DFT results

We ran PET-OMat-S (machine-learned potential) on a Hg dopant on an Au site (Hg$_{Au}$) in KAuC$_2$ in No. 123 (1 out of 8) and found that its substitution energy is 0.89 eV. When Y$_4$N$_2$STe$_2$ in No. 12 is calculated with r2SCAN meta-GGA, the volume is 24.3 Å³/atom. When Rh2Pd3 in R-3m is calculated with DFT (PBEsol), the volume is 14.1 Å³/atom. We ran HSE06 hybrid DFT on CrPd$_5$P in No. 123 and found that its density of states within about 0.4 eV of the Fermi level is 0.314 states/eV per atom, its spin polarisation near the Fermi level is 44.58 % and its largest spin moment on one atom is 3.785 μB. We ran DFT (PBEsol) on the (11-20) surface of MgCuAs in P3m1 (6.2 Å film) and found that its surface energy is 0.85 J/m2. When a Bi dopant on a Sn site (Bi$_{Sn}$) in a sheet of SnTeS$_4$ (1 out of 12) is calculated with DFT (PBEsol), the work function is 6.03 eV. When the (010) surface of CaMnF6 in C2/m (8.6 Å film) is calculated with DFT (PBEsol), the ionization energy is 6.99 eV. When BaSrPd$_2$Ga$_2$ in No. 164 is calculated with r²SCAN+SOC, the density of states within about 0.4 eV of the Fermi level is 0.698 states/eV per atom.